Rh(acac)3* on Rh(211) with 10.1 H* per nm², 1.78 nm² cell, acac: acetylacetonate
functional: rev-vdW-DF2
d(C_ads–Rh_surf), shortest: 2.15 Å
d(O_ads–Rh_surf), shortest: 2.08 Å
d_max(C-C) within the adsorbate: 1.51 Å
longest Rh–O bond in the adsorbed species: 2.03 Å
longest C–O bond in the adsorbed species: 1.38 Å